Calculated properties

r2SCAN+rVV10 predicts that wurtzite Al0.67Sc0.33N alloyed with Mg at 2.08% of the metal sites and O at 2.08% of the non-metal sites (relaxed lattice parameters and positions (zero stress), one Al31Sc16MgN47O SQS, no configurational averaging) (remark: this method missed its lab check) has an optical dielectric constant normal to the c-axis of 4.94 and an electronic contribution-only relative permittivity ε_∞,33, 3 ∥ c of 5.18.